First-principles data

Formula	Symmetry	Method	Net magnetic moment [μB per atom]
AuBr4Cu	No. 82	r²SCAN+rVV10	0.00
Zr3S2	R32	r2SCAN	0.00
MgTi2RuH4	P4/mmm	PBEsol	0.00
Sr3Ca2Au2O8	Fmmm	r2SCAN	0.00
As2Cd4CsI3	No. 131	r²SCAN+rVV10	0.00
HgS2Sr	No. 141	r2SCAN	0.00
wurtzite-kesterite Cu2GeS4Zn	-	r²SCAN+rVV10	0.00
β-MoB2	R-3m	r2SCAN	0.00
O6SrTa2	No. 62	r2SCAN	0.00
Sb2Th	No. 129	r²SCAN+rVV10	0.00
ClCu	No. 164	r2SCAN	0.00
BrISi	No. 62	r²SCAN+D4	0.00
CsLiTe	P4/nmm	HSE06	0.00
AgBiBr2S	No. 63	r²SCAN+rVV10	0.00
CdRh2Y2	No. 127	r2SCAN	0.00
ZnIn2Te4	I-4	PBEsol	0.00